Simulation summary

| Crystal | Functional | Calculated bandgap energy [eV] |
|---|---|---|
| double perovskite OsScCa2O6 | HSE06 | 2.11 |